Computed values

r²SCAN+rVV10 predicts that hexafluoroacetylacetone (enol) adsorbed on amorphous HfO2 with 6.7 OH per nm² (coverage 0.84 per nm², reacted: split into C5HO2F6 (on Hf) and H (on O), 1 O-H bond opened) (remark: not checked against measurements; one small patch, and a learned potential made the glass; other products may be lower) has an adsorption energy with surface reaction, referenced to the gas-phase molecule (exothermic negative) of -1.82 eV.